{"formula": "IrCuAl₂", "sg": "Cmme", "case": "neutral Al-on-Cu antisite defect, 32-atom simulation cell, with respect to the elemental phases", "xc": "optB88-vdW", "remark": "doubtful: it includes the strain energy of another functional's geometry", "ΔE_f [eV]": 1.52}
{"formula": "Pb₂TiSnO₆", "sg": "R3", "case": "neutral Pb vacancy (site 1 of 2), supercell of 30 atoms", "xc": "r2SCAN+rVV10+SOC", "calculated maximum gap around the Fermi energy [eV]": 2.068, "calculated E_LUMO − E_HOMO [eV]": 2.068}
{"formula": "SrAsH", "sg": "P2₁/m", "case": "(110) facet, film thickness 12.6 Å", "xc": "r²SCAN", "conduction band minimum below the vacuum level [eV]": 2.62}
{"formula": "HfZrTaTeSe₅", "sg": "Cm", "xc": "r2SCAN+D3(BJ)", "density [g cm⁻³]": 7.124, "average distance from each atom to its closest neighbor [Å]": 2.645, "lattice constant a [Å]": 14.32, "b-axis lattice constant [Å]": 3.695, "c [Å]": 9.009, "∠(a, c) of the conventional cell [degrees]": 107.9}